First-principles data

Lu2In2S (space group R-3m) / GGA-PBEsol / density: 8.572 g/cm³ / mean distance to the nearest neighbour: 2.682 Å / lattice constant a: 3.566 Å / lattice constant c: 32.27 Å / mean distance from the Lu site to its 3 nearest neighbours: 2.603 Å
Zr4RhCu (space group Cmmm, #65) / MACE-MPA-0 (machine-learned potential) (remark: without LO-TO splitting) / top optical phonon: 197 cm⁻¹